[r2SCAN+rVV10] hydroxylated wz-ZnO(0001) with 5.6 bridging OH per nm², reaction O-H* + Ti(OiPr)4 → O-Ti(OiPr)3* + iPrOH (first ligand exchange), 1.08 nm² supercell (remark: crowded by its periodic images; the polar slab has an unscreened field): transition-state interatomic distance of the H–O bond made in the reaction = 1.21 Å, transition-state interatomic distance of the Ti–O bond made in the reaction = 2.11 Å, d(O–H) at the TS (bond cleaved) = 1.21 Å, d(Ti–O) at the TS (bond cleaved) = 2.19 Å, lower limit of the transition-state imaginary frequency = 944 cm^-1